At the rev-vdW-DF2 level, atomic Mo adsorbed on Mo(321) shows a net charge of the adsorbed species by Bader analysis of -0.13 e, a ΔΦ_ads at an area of 1.11 nm² per adsorbate of -0.10 eV and a maximum harmonic vibrational wavenumber of the adsorbate of 211 cm-1.
According to rev-vdW-DF2, SiH3_ads on ruthenium (0001) has a net charge of the adsorbed species by Bader analysis of 0.23 e, a ΔΦ_ads at an area of 1.02 nm² per adsorbate of -0.25 eV and a maximum harmonic vibrational wavenumber of the adsorbate of 2140 cm-1.
At the r²SCAN+rVV10 level, H2O2 adsorbed on dried amorphous SiO2, with strained, exposed Si and 1.4 free OH per nm² (coverage 0.69 per nm², intact) (remark: one small patch, and a learned potential made the glass; the surface is metastable, as it has a lower form) shows a net charge of the adsorbed species by Bader partitioning of -0.06 e and an adsorption-induced vacuum level shift of -0.09 eV.
At the r²SCAN+rVV10 level, MeSH adsorbed on fluorinated α-Al2O3(0001), with 15.3 bridging F per nm² (coverage 0.73 per nm², intact) shows a net charge of the adsorbed species by Bader partitioning of 0.03 e and an adsorption-induced vacuum level shift of -0.03 eV.
According to rev-vdW-DF2, CH2CCH_ads on iridium (111) has a net charge of the adsorbed species by Bader analysis of -0.32 e, a ΔΦ_ads at an area of 1.03 nm² per adsorbate of -0.55 eV and a maximum harmonic vibrational wavenumber of the adsorbate of 3036 cm-1.
According to r²SCAN+rVV10, AlMeCl2 adsorbed on Si(100)-(2×1), with one OH and one H on each dimer, and every OH on the same side of the row (adsorbed as the whole molecule, 0.85 per square nanometre) (remark: some Bader basins are ill defined) has a net charge of the adsorbed species by Bader partitioning of 0.02 e.
According to r²SCAN+rVV10, CO adsorbed on bare Rh(111) (coverage 1.01 per nm², intact) has a net charge of the adsorbed species by Bader partitioning of -0.35 e and an adsorption-induced work function change of 0.36 eV.